C13H14BrNO3S (P-1) / r²SCAN+rVV10 / electron effective mass at 17° from the a axis: 1.8 mₑ / conduction-band effective mass 18° off the ac-plane normal: 4.9 mₑ / m_e* (⊥ ab): 47 mₑ
warwickite MgScO4B / r²SCAN / electron effective mass along [010]: 1.1 mₑ / electron effective mass along the c axis: 6.2 mₑ / effective mass of electrons along the crystallographic a axis: 7.0 mₑ
Hf2ON2 (No. 1) / r²SCAN / conduction-band effective mass at 7° from [011]: 0.59 mₑ / conduction-band effective mass at 10° from [110]: 0.75 mₑ / conduction-band effective mass at 10° from [101]: 0.87 mₑ
ZnSe (No. 136) / r²SCAN / conduction-band effective mass parallel to the ab plane: 0.15 mₑ / electron effective mass along the c axis: 0.13 mₑ; vs observed: ZnSe (F-43m): electron mass = 0.14 m_e (298 K); ZnSe (phase not stated): electron mass = 0.16 m_e (4.2 K, photoluminescence)
C32H22As2N4O2 (No. 2) / r²SCAN+rVV10 / effective mass of electrons along the crystallographic a axis: 4.7 mₑ
ReMnF6 (No. 148) / r²SCAN+U / conduction-band effective mass parallel to the ab plane: 10 mₑ / electron effective mass along the c axis: 28 mₑ
MnTlAs3S6 (No. 159) / r²SCAN / conduction-band effective mass parallel to the ab plane: 2.1 mₑ / electron effective mass along the c axis: 0.85 mₑ
ZrHfMg2N4 (No. 10) / r²SCAN / electron effective mass along [010]: 0.37 mₑ / electron effective mass m_e* at 4° from the (001) normal: 0.38 mₑ / electron effective mass at 4° from the a axis: 0.42 mₑ
Y3LaO6 (No. 5) / r²SCAN / effective mass of electrons at an angle of 11° to the crystallographic c axis: 0.64 mₑ / electron effective mass along [010]: 0.64 mₑ / electron effective mass m* along a direction tilted 11° from the reciprocal axis a*: 0.67 mₑ
C3H5N9O3 (No. 4) / r²SCAN+rVV10 / electron effective mass along [010]: 3.1 mₑ
LiGe2O6As (No. 15) / r²SCAN / effective mass of electrons at an angle of 10° to the crystallographic c axis: 0.66 mₑ / electron effective mass along [010]: 0.82 mₑ / electron effective mass m* along a direction tilted 10° from the reciprocal axis a*: 9.2 mₑ
Ga2TeSe2 (No. 109) / r²SCAN+rVV10 / conduction-band effective mass parallel to the ab plane: 0.39 mₑ / electron effective mass along the c axis: 0.42 mₑ
agmantinite (SnMnAg2S4) / r²SCAN / electron effective mass along the c axis: 0.25 mₑ / effective mass of electrons along the crystallographic a axis: 0.26 mₑ / electron effective mass along [010]: 0.30 mₑ
TaMgLaSrO6 (No. 7) / r²SCAN / electron effective mass along [010]: 1.8 mₑ / electron effective mass m_e* at 6° from the (001) normal: 2.5 mₑ / electron effective mass at 6° from the a axis: 3.4 mₑ
r-BN (No. 160) / r²SCAN+rVV10 / conduction-band effective mass parallel to the ab plane: 0.43 mₑ / electron effective mass along the c axis: 0.77 mₑ
FrTiTe2 (C2/c) / r²SCAN+rVV10 / electron effective mass along the c axis: 0.58 mₑ / conduction-band effective mass along the bc-plane normal: 36 mₑ
PbNa2F6 (No. 162) / r²SCAN / conduction-band effective mass parallel to the ab plane: 0.93 mₑ / electron effective mass along the c axis: 0.88 mₑ
GaLi5Ge2O8 (No. 4) / r²SCAN / electron effective mass along [010]: 0.46 mₑ / electron effective mass m* along a direction tilted 14° from the reciprocal axis a*: 0.47 mₑ / effective mass of electrons at an angle of 14° to the crystallographic c axis: 0.52 mₑ
Ba5Ge2Br2 (No. 64) / r²SCAN+rVV10 / electron effective mass along the c axis: 0.21 mₑ / electron effective mass along [010]: 0.22 mₑ / effective mass of electrons along the crystallographic a axis: 0.37 mₑ
PdCaF6 (No. 148) / r²SCAN / conduction-band effective mass parallel to the ab plane: 7.2 mₑ / electron effective mass along the c axis: 7.2 mₑ
C5H4ClNO3S (No. 14) / r²SCAN+rVV10 / electron effective mass along [010]: 2.2 mₑ / electron effective mass m_e* at 9° from the (001) normal: 2.4 mₑ / electron effective mass at 9° from the a axis: 3.2 mₑ
Lu2C3N6 (No. 167) / r²SCAN / conduction-band effective mass parallel to the ab plane: 3.3 mₑ / electron effective mass along the c axis: 1.2 mₑ
SnK4O4 (No. 2) / r²SCAN / conduction-band effective mass at 15° from [1−11]: 0.47 mₑ / conduction-band effective mass at 16° from [10−1]: 0.48 mₑ / conduction-band effective mass at 17° to the b direction: 0.49 mₑ
FeNi4Li5O10 (No. 12) / r²SCAN+U / electron effective mass along [010]: 1.3 mₑ / effective mass of electrons along the crystallographic a axis: 1.4 mₑ / m_e* (⊥ ab): 32 mₑ